r²SCAN+rVV10 predicts that Sn₂NbTe₆ (P2) has a formation energy of -0.30 eV per atom.